With r²SCAN on HSE06 geometries, we obtain for interstitial Co in alpha-Al2O3 (space group R-3c) (charge +2, spin 3/2, about Ci symmetry, nucleus: Al with 6 O at 1.83 to 2.03 Å, 3.7 Å from the atom with the most spin, mean of 2 alike) a ²⁷Al nuclear quadrupole coupling constant (NQCC) of 2.56 MHz and a Voronoi spin population of the atom of 0.002 electrons. With PBEsol on HSE06 geometries, we obtain for the complex formed by a substitutional yttrium impurity at the aluminum site and a vacancy on the aluminum sublattice (Y_Al–V_Al) in wurtzite AlN (charge -2, spin 1/2, about Cs symmetry, nucleus: Al with 4 N at 1.86 to 1.92 Å, 1.86 Å from the atom with the most spin, mean of 2 alike) a ²⁷Al nuclear quadrupole coupling constant (NQCC) of 5.09 MHz and a Voronoi spin population of the atom of 0.002 electrons.